Simulation summary

Cd4ZnSSe4 (space group R3m) / PET-MAD-S 1.6 (machine-learned potential) / G_VRH 17.38 GPa / Young's modulus E in the Hill approximation 46.93 GPa / elastic stiffness c11 78.38 GPa / elastic stiffness c12 39.37 GPa / elastic stiffness c13 36.04 GPa / elastic stiffness c33 91.38 GPa
YNiSn (space group P-62m) / PET-OMat-S (machine-learned potential) / G_VRH 46.90 GPa / Young's modulus E in the Hill approximation 120.4 GPa / elastic stiffness c11 155.0 GPa / elastic stiffness c12 46.02 GPa / elastic stiffness c13 78.61 GPa / elastic stiffness c33 116.7 GPa
Ag8Al (space group I4/mmm) / PET-OMAD-S (machine-learned potential) / G_VRH 38.39 GPa / Young's modulus E in the Hill approximation 103.5 GPa / elastic stiffness c11 174.4 GPa / elastic stiffness c12 71.29 GPa / elastic stiffness c13 96.93 GPa / elastic stiffness c33 146.3 GPa
Pu2ZnGa3 (space group R-3m) / PET-OMat-S (machine-learned potential) / G_VRH 35.68 GPa / Young's modulus E in the Hill approximation 90.86 GPa / frequency of the highest optical mode at Γ in the computed cell 234.9 cm⁻¹ / mixing enthalpy with respect to Fd-3m PuZn2 and Fd-3m PuGa2 -24.22 meV atom⁻¹ / Voigt-Reuss-Hill Poisson ratio ν_VRH 0.273 / aggregate compressional wave velocity V_P 3.232 km s⁻¹
Ta7NbN8 (space group P-6m2) / PET-OMat-S (machine-learned potential) / G_VRH 178.6 GPa / Young's modulus E in the Hill approximation 457.4 GPa / frequency of the highest optical mode at Γ in the computed cell 633.7 cm⁻¹ / mixing enthalpy with respect to P63/mmc NbN and P63/mmc TaN -3.779 meV atom⁻¹ / Voigt-Reuss-Hill Poisson ratio ν_VRH 0.281 / aggregate compressional wave velocity V_P 6.427 km s⁻¹
SnGeSe4 (space group C2/c) / rVV10 (remark: doubtful: it relaxed to a cell whose proportions differ from the given one's by over 8%) / G_VRH 15.16 GPa / Young's modulus E in the Hill approximation 39.61 GPa / Voigt-Reuss-Hill Poisson ratio ν_VRH 0.306
SnGe3C2 (space group P3m1) / PET-MAD-S 1.6 (machine-learned potential) / G_VRH 64.78 GPa / Young's modulus E in the Hill approximation 161.0 GPa / elastic stiffness c11 188.7 GPa / elastic stiffness c12 61.30 GPa / elastic stiffness c13 49.36 GPa / elastic stiffness c33 245.0 GPa
WCo3Al2 (space group P4/mmm) / EAM (force field) (remark: doubtful: it relaxed to a cell whose proportions differ from the given one's by over 8%) / G_VRH 39.24 GPa / Young's modulus E in the Hill approximation 106.3 GPa / elastic stiffness c11 199.1 GPa / elastic stiffness c12 80.14 GPa / elastic stiffness c13 116.3 GPa / elastic stiffness c33 116.6 GPa
Cd4ZnSTe4 (space group R3m) / Stillinger-Weber (force field) / G_VRH 22.47 GPa / Young's modulus E in the Hill approximation 58.32 GPa / elastic stiffness c11 81.99 GPa / elastic stiffness c12 33.66 GPa / elastic stiffness c13 29.84 GPa / elastic stiffness c33 81.44 GPa
Ba8Mg (space group I4/mmm) / PET-MAD-S 1.6 (machine-learned potential) / G_VRH 5.92 GPa / Young's modulus E in the Hill approximation 14.76 GPa / elastic stiffness c11 14.10 GPa / elastic stiffness c12 7.11 GPa / elastic stiffness c13 7.98 GPa / elastic stiffness c33 13.15 GPa
SrH2PbO2Br2 (space group Cm) / MACE-MPA-0 (machine-learned potential) / G_VRH 9.82 GPa / Young's modulus E in the Hill approximation 25.92 GPa / Voigt-Reuss-Hill Poisson ratio ν_VRH 0.319 / aggregate compressional wave velocity V_P 2.727 km s⁻¹ / polycrystalline shear wave velocity 1.406 km s⁻¹ / Debye temperature from elastic constants 171.5 K
AsNF2 (space group Cmc2_1) / HSE06+D3 / G_VRH 6.53 GPa / Young's modulus E in the Hill approximation 17.16 GPa / Voigt-Reuss-Hill Poisson ratio ν_VRH 0.313
CsCuS (space group Cmcm) / PBEsol / G_VRH 7.01 GPa / Young's modulus E in the Hill approximation 18.61 GPa / Voigt-Reuss-Hill Poisson ratio ν_VRH 0.327 / aggregate compressional wave velocity V_P 2.646 km s⁻¹ / polycrystalline shear wave velocity 1.341 km s⁻¹
YRhZn4 (space group F-43m) / r2SCAN / G_VRH 63.72 GPa / Young's modulus E in the Hill approximation 161.8 GPa / elastic stiffness c11 207.1 GPa / elastic stiffness c12 72.04 GPa / elastic stiffness c44 61.31 GPa / Voigt-Reuss-Hill Poisson ratio ν_VRH 0.270
Cs2MgCdAs2 (space group P-4m2) / PBEsol / G_VRH 15.42 GPa / Young's modulus E in the Hill approximation 37.11 GPa / elastic stiffness c11 57.71 GPa / elastic stiffness c12 7.69 GPa / elastic stiffness c13 11.78 GPa / elastic stiffness c33 23.50 GPa
Mn4FeNi5 (space group P2/m) / MEAM (force field) / G_VRH 59.12 GPa / Young's modulus E in the Hill approximation 158.0 GPa / frequency of the highest optical mode at Γ in the computed cell 278.2 cm⁻¹ / Voigt-Reuss-Hill Poisson ratio ν_VRH 0.337 / aggregate compressional wave velocity V_P 5.444 km s⁻¹ / polycrystalline shear wave velocity 2.702 km s⁻¹
Ge3Sn3Pb2 (space group C2) / SevenNet-l3i5 (machine-learned potential) / G_VRH 7.58 GPa / Young's modulus E in the Hill approximation 21.38 GPa / frequency of the highest optical mode at Γ in the computed cell 206.1 cm⁻¹ / Voigt-Reuss-Hill Poisson ratio ν_VRH 0.410 / aggregate compressional wave velocity V_P 2.842 km s⁻¹ / polycrystalline shear wave velocity 1.108 km s⁻¹
Zr6MoWN12 (space group Cm) / PET-OMat-S (machine-learned potential) / G_VRH 76.50 GPa / Young's modulus E in the Hill approximation 199.5 GPa / frequency of the highest optical mode at Γ in the computed cell 904.9 cm⁻¹ / mixing enthalpy with respect to Cmc21 Zr3WN6 and Cmc21 Zr3MoN6 0.105 meV atom⁻¹ / Voigt-Reuss-Hill Poisson ratio ν_VRH 0.304 / aggregate compressional wave velocity V_P 6.436 km s⁻¹
WRh2 (space group Pnma) / PET-OMAD-S (machine-learned potential) / G_VRH 122.4 GPa / Young's modulus E in the Hill approximation 322.2 GPa / Voigt-Reuss-Hill Poisson ratio ν_VRH 0.316 / aggregate compressional wave velocity V_P 5.451 km s⁻¹ / polycrystalline shear wave velocity 2.828 km s⁻¹ / Debye temperature from elastic constants 390.1 K
Sr4IrAu (space group P4/mmm) / PET-OMat-S (machine-learned potential) / G_VRH 13.84 GPa / Young's modulus E in the Hill approximation 36.13 GPa / elastic stiffness c11 50.19 GPa / elastic stiffness c12 31.12 GPa / elastic stiffness c13 13.50 GPa / elastic stiffness c33 62.12 GPa
Hf3TiZr8N4 (space group C2/m) / SevenNet-l3i5 (machine-learned potential) / G_VRH 47.65 GPa / Young's modulus E in the Hill approximation 126.6 GPa / frequency of the highest optical mode at Γ in the computed cell 503.0 cm⁻¹ / mixing enthalpy with respect to Immm HfZr2N and Immm TiZr2N 6.527 meV atom⁻¹ / Voigt-Reuss-Hill Poisson ratio ν_VRH 0.328 / aggregate compressional wave velocity V_P 4.837 km s⁻¹
Ti3NbMo2Al4 (space group P1) / PET-OMAD-S (machine-learned potential) / G_VRH 63.58 GPa / Young's modulus E in the Hill approximation 164.9 GPa / frequency of the highest optical mode at Γ in the computed cell 366.3 cm⁻¹ / mixing enthalpy with respect to C2/m Ti2MoAl2 and C2/m Nb2MoAl2 -2.234 meV atom⁻¹ / Voigt-Reuss-Hill Poisson ratio ν_VRH 0.297 / aggregate compressional wave velocity V_P 6.229 km s⁻¹
Y5Ir2O12 (space group C2/m) / r2SCAN (remark: doubtful) / G_VRH 67.74 GPa / Young's modulus E in the Hill approximation 178.6 GPa / Voigt-Reuss-Hill Poisson ratio ν_VRH 0.319 / aggregate compressional wave velocity V_P 6.143 km s⁻¹ / polycrystalline shear wave velocity 3.170 km s⁻¹ / Debye temperature from elastic constants 446.7 K
K4SrCd3Bi4 (space group I-42m) / r2SCAN / G_VRH 10.71 GPa / Young's modulus E in the Hill approximation 27.29 GPa / mixing enthalpy with respect to P4/nmm KSrBi and P4/nmm KCdBi -6.472 meV atom⁻¹ / Voigt-Reuss-Hill Poisson ratio ν_VRH 0.274 / aggregate compressional wave velocity V_P 2.531 km s⁻¹ / polycrystalline shear wave velocity 1.413 km s⁻¹
SrAuAg2 (space group R3m) / PET-OMat-S (machine-learned potential) / G_VRH 17.65 GPa / Young's modulus E in the Hill approximation 46.51 GPa / elastic stiffness c11 92.36 GPa / elastic stiffness c12 46.25 GPa / elastic stiffness c13 21.21 GPa / elastic stiffness c33 49.92 GPa
Hf2MnO3 (space group P-62c) / PET-OMat-S (machine-learned potential) / G_VRH 74.25 GPa / Young's modulus E in the Hill approximation 195.7 GPa / frequency of the highest optical mode at Γ in the computed cell 509.5 cm⁻¹ / mixing enthalpy with respect to P-62m HfO and P-62m MnO 6.697 meV atom⁻¹ / Voigt-Reuss-Hill Poisson ratio ν_VRH 0.318 / aggregate compressional wave velocity V_P 5.208 km s⁻¹
spinel cadmium aluminate (space group Fd-3m) / MACE-MPA-0 (machine-learned potential) / G_VRH 64.20 GPa / Young's modulus E in the Hill approximation 170.6 GPa / elastic stiffness c11 206.1 GPa / elastic stiffness c12 146.4 GPa / elastic stiffness c44 106.5 GPa / Voigt-Reuss-Hill Poisson ratio ν_VRH 0.329
WRu2Si (space group P4/mmm) / MACE-MPA-0 (machine-learned potential) / G_VRH 134.3 GPa / Young's modulus E in the Hill approximation 350.2 GPa / elastic stiffness c11 487.7 GPa / elastic stiffness c12 159.8 GPa / elastic stiffness c13 220.7 GPa / elastic stiffness c33 503.4 GPa
Ag3Cu2 (space group R-3m) / EAM (force field) / G_VRH 32.95 GPa / Young's modulus E in the Hill approximation 90.05 GPa / elastic stiffness c11 167.9 GPa / elastic stiffness c12 87.96 GPa / elastic stiffness c13 80.25 GPa / elastic stiffness c33 178.9 GPa
LaScPt2Zn (space group I-4m2) / PET-OMAD-S (machine-learned potential) / G_VRH 12.00 GPa / Young's modulus E in the Hill approximation 34.66 GPa / elastic stiffness c11 111.3 GPa / elastic stiffness c12 107.3 GPa / elastic stiffness c13 85.71 GPa / elastic stiffness c33 160.2 GPa
Rb2NiBr5 (space group I4mm) / MACE-MPA-0 (machine-learned potential) / G_VRH 4.60 GPa / Young's modulus E in the Hill approximation 11.77 GPa / elastic stiffness c11 14.94 GPa / elastic stiffness c12 5.00 GPa / elastic stiffness c13 6.27 GPa / elastic stiffness c33 14.82 GPa
Cu2CdSiSe2Te2 (space group Fmm2) / MACE-MPA-0 (machine-learned potential) / G_VRH 18.72 GPa / Young's modulus E in the Hill approximation 49.87 GPa / Voigt-Reuss-Hill Poisson ratio ν_VRH 0.332